Simulation summary

Ta2O5 (Cmmm)
functional: PBE
total-energy difference E − E_Pmmn: 0.13 meV/atom